Simulation summary

Ti8O (P-3m1) / DFT (PBE) / energy of formation: -0.6 eV per atom
LuSI (R$\bar{3}$m) / DFT (PBE) / energy of formation: -1.7 eV per atom
YRh$_2$O$_6$ (P$\bar{3}$1m) / r2SCAN meta-GGA / energy of formation: -1.6 eV per atom
CsCaZnCl$_5$ (P$\bar{1}$) / r2SCAN+rVV10 / energy of formation: -2.2 eV per atom
CrF$_3$ (chromic fluoride) (Fddd) / r2SCAN+rVV10 / energy of formation: -3.0 eV per atom [experimental value: CrF3 (R-3c): formation enthalpy = -265.2 kcal/mol (298 K)]
MoCr2Si6 (I4/mmm) / r2SCAN meta-GGA / energy of formation: -0.3 eV per atom
Li$_2$Cu$_4$AlSi (P4/mmm) / r2SCAN meta-GGA / energy of formation: -0.2 eV per atom
BiRhSe2S (Pnma) / r2SCAN+rVV10 / energy of formation: -0.5 eV per atom
Ga$_2$AlTe$_3$ (C2/m) / r2SCAN+rVV10 / energy of formation: -0.4 eV per atom
Tl$_4$BaSBr$_4$ (I4/m) / r2SCAN meta-GGA / energy of formation: -1.3 eV per atom
Li$_4$Eu$_3$GeAs$_2$ (R$\bar{3}$m) / r2SCAN+rVV10 / energy of formation: -0.9 eV per atom
Ta$_2$RuB$_2$ (P4/mbm) / DFT (PBE) / energy of formation: -0.7 eV per atom